Simulation summary

[PBEsol on HSE06 bands with spin–orbit coupling] rhombohedral CdZnSe2 (space group R3m), +1% biaxial strain in the (0001) plane: orientation-averaged electron mobility at 300 K = 696.0 cm2/V·s, average electron mobility in the strained plane at 300 K = 696.0 cm2/V·s, μe,⊥(300 K) along the strain-plane normal = 696.0 cm2/V·s, orientation-averaged mobility of holes at 300 K = 50.68 cm2/V·s, 300 K average hole mobility in the plane of the applied strain = 61.34 cm2/V·s, μp normal to the strained plane at 300 K = 29.35 cm2/V·s
[PBEsol on HSE06 bands with spin–orbit coupling] SiGe (space group Fmmm), at 1 GPa (remark: doubtful): orientation-averaged electron mobility at 300 K = 5776 cm2/V·s, orientation-averaged mobility of holes at 300 K = 1680 cm2/V·s
[PBEsol on HSE06 bands with spin–orbit coupling] tetragonal LiYS2 (space group P4/mmm): orientation-averaged electron mobility at 300 K = 52.56 cm2/V·s, μn (⊥ c, T = 300 K) = 73.82 cm2/V·s, electron mobility (∥ c, 300 K) = 10.04 cm2/V·s
[PBEsol on HSE06 bands with spin–orbit coupling] MoSTe (space group R3m), -1% biaxial strain in the (0001) plane (remark: doubtful): orientation-averaged electron mobility at 300 K = 119.7 cm2/V·s, average electron mobility in the strained plane at 300 K = 117.9 cm2/V·s, μe,⊥(300 K) along the strain-plane normal = 123.4 cm2/V·s, μp normal to the strained plane at 300 K = 54.21 cm2/V·s